First-principles data

Q: What does DFT (PBEsol) give for M'-lutetium orthotantalate [P2/c, No. 13] (+1.5% strain applied along the [010] axis)?
A: The harmonic mean of the directional hole effective masses is 2.224 m₀, the E_strain is 0.706 meV per atom and the tension-positive uniaxial stress is 1.502 GPa.

Q: What does DFT (PBEsol) give for Cu8O3S [P-42m, No. 111] (+2% strain applied along the [110] axis)?
A: The harmonic mean of the directional hole effective masses is 0.324 m₀, the E_strain is -0.029 meV per atom and the tension-positive uniaxial stress is -0.017 GPa.

Task: estimate the DFT (PBEsol) result for Mg2Zn3Cd3O8 [Pm].
Answer: harmonic mean of the directional hole effective masses 0.387 m₀

Q: What does DFT (r2SCAN) give for ordered Cd0.5Zn0.5O [P3m1, No. 156]?
A: The harmonic mean of the directional hole effective masses is 0.303 m₀.

Q: What does revPBE give for PbSiC2 [P3m1]?
A: The harmonic mean of the directional hole effective masses is 0.319 m₀.

Q: What does DFT (PBEsol) give for Li3Te4TaO12 [P1, No. 1] ((001) in-plane biaxial strain of -2.25%)?
A: The harmonic mean of the directional hole effective masses is 2.868 m₀.

Task: estimate the DFT (r2SCAN) result for gallium sesquiselenide [P6122, No. 178].
Answer: harmonic mean of the directional hole effective masses 0.634 m₀

Task: estimate the DFT-LDA result for GaInO3 [R-3, No. 148].
Answer: harmonic mean of the directional hole effective masses 1.708 m₀

Task: estimate the DFT (PBEsol) result for Cs2NaAlCl6 [Fm-3m] (remark: doubtful).
Answer: harmonic mean of the directional hole effective masses 1.607 m₀

Task: estimate the GLLB-SC result for β-zinc pyrovanadate (under 3 GPa pressure) (remark: doubtful).
Answer: harmonic mean of the directional hole effective masses 2.693 m₀

Q: What does DFT (PBE) give for BaSi6N8 [Imm2] (-1% biaxial strain in the (100) plane)?
A: The harmonic mean of the directional hole effective masses is 1.860 m₀, the E_strain is 2.837 meV per atom and the average in-plane stress (σ_xx + σ_yy)/2 (tensile > 0) is -3.616 GPa.

Q: What does PBE+D3(BJ) give for tin(IV) oxide [P6222, No. 180] (remark: doubtful)?
A: The harmonic mean of the directional hole effective masses is 6.477 m₀.

Task: estimate the DFT (PBE) result for Ag6SiMoO8 [R3, No. 146] ((10-10) in-plane biaxial strain of +0.75%) (remark: doubtful).
Answer: harmonic mean of the directional hole effective masses 4.059 m₀

Q: What does GFN1-xTB (tight binding) give for rock-salt silver monochloride [Fm-3m, No. 225] (under biaxial strain of +1% in the (001) plane, other dimensions fixed)?
A: The harmonic mean of the directional hole effective masses is 0.980 m₀, the E_strain is 1.924 meV per atom and the average in-plane stress (σ_xx + σ_yy)/2 (tensile > 0) is 1.367 GPa.

Task: estimate the GLLB-SC result for ordered Ga0.75Al0.25N [P3m1, No. 156] ((0001) in-plane biaxial strain of -0.5%).
Answer: harmonic mean of the directional hole effective masses 0.651 m₀

Task: estimate the revPBE result for WPbLi2O6 [P4/m, No. 83] (lattice fixed to that of Li2GeWO6) (remark: doubtful).
Answer: harmonic mean of the directional hole effective masses 1.270 m₀

Q: What does DFT (PBEsol) give for Hf2ScNaO6 [Pmm2, No. 25] (lattice fixed to that of NaLuHf2O6) (remark: doubtful)?
A: The harmonic mean of the directional hole effective masses is 1.769 m₀.

Task: estimate the DFT (PBE) result for InGaP2 [P3m1].
Answer: harmonic mean of the directional hole effective masses 0.163 m₀

Q: What does DFT (PBEsol) give for TaNbO5 [Pm] (-2% biaxial strain in the (001) plane) (remark: doubtful)?
A: The harmonic mean of the directional hole effective masses is 2.234 m₀.

Q: What does DFT (r2SCAN) give for SnGeTiSiO8 [Imm2, No. 44]?
A: The harmonic mean of the directional hole effective masses is 1.551 m₀.

Task: estimate the revPBE result for ordered Ge0.5Si2.5N4 [Pm, No. 6] ((001) in-plane biaxial strain of -3%).
Answer: harmonic mean of the directional hole effective masses 1.384 m₀

Task: estimate the rev-vdW-DF2 result for boron nitride [P-6m2, No. 187] (remark: doubtful).
Answer: harmonic mean of the directional hole effective masses 0.918 m₀

Task: estimate the DFT (PBE) result for ordered In0.5Sc0.25Al0.25N [Pm, No. 6] (lattice fixed to that of In2GaAlN4) (remark: doubtful).
Answer: harmonic mean of the directional hole effective masses 0.490 m₀

Q: What does DFT (PBEsol) give for barium nitridoborate [P212121, No. 19] (remark: doubtful)?
A: The harmonic mean of the directional hole effective masses is 3.969 m₀.